According to MACE-MPA-0 (machine-learned potential), BeCd2ZnSe4 (beryllium cadmium zinc selenide) [Pm] has a formation energy of -0.62 eV/atom.